First-principles data

| Compound | Symmetry | Case | Method | Remark | Formation energy [eV] |
|---|---|---|---|---|---|
| YRhPtSi2 | I-4m2 | neutral point defect V_Si, 25-atom supercell, referenced to the pure elements | r2SCAN | - | 2.39 |
| CoAl11 | P-3m1 | neutral point defect V_Al (site 4 of 6), 48-atom supercell, Co-rich conditions | PET-OMat-S (machine-learned potential) | - | 0.43 |
| KAgO2 | Pmmm | neutral point defect V_Ag, 32-atom supercell, referenced to the pure elements | HSE06 | doubtful: it includes the strain energy of another functional's geometry | 3.78 |
| In7P2As4Sb | R3m | neutral point defect V_In (site 1 of 7), 42-atom supercell, referenced to the pure elements | r²SCAN+D4 | doubtful: it includes the strain energy of another functional's geometry | 4.39 |
| CeRu2Ge2 | I4/mmm | neutral Ge-on-Ru antisite, 25-atom cell, from the pure elements | BEEF-vdW | doubtful: it includes the strain energy of another functional's geometry | 1.95 |
| Mo3Ir2Cu3 | R32 | neutral Cu vacancy, 32-atom cell, from the pure elements | MACE-MPA-0 (machine-learned potential) | - | 0.88 |
| ordered HgS0.5Se0.25Te0.25 | Pmm2 | neutral point defect Hg_Te, 32-atom supercell, referenced to the pure elements | SevenNet-0 (machine-learned potential) | - | 0.67 |
| HfPd14Al | P4/mmm | neutral point defect V_Pd (site 5 of 5), 32-atom supercell, referenced to the pure elements | HSE06 | doubtful: it includes the strain energy of another functional's geometry | 1.47 |
| In6PAs5 | R3 | neutral point defect V_As (site 1 of 3), 24-atom supercell, referenced to the pure elements | r²SCAN+D4 | - | 2.91 |
| NiCu5Al2 | P4/mmm | neutral point defect Ni_Cu (next to 4 Al, 6 Cu and 2 Ni), 32-atom supercell, referenced to the pure elements | MS0 | doubtful: it includes the strain energy of another functional's geometry | -0.14 |
| Ti2WRu | P4/mmm | neutral point defect V_W, 32-atom supercell, referenced to the pure elements | vdW-DF2 | doubtful: it includes the strain energy of another functional's geometry | 1.64 |
| YAuSi | P-6m2 | neutral point defect Si_Au, 36-atom supercell, referenced to the pure elements | PBEsol | doubtful: it relaxed to a cell whose proportions differ from the given one's by over 8% | 0.62 |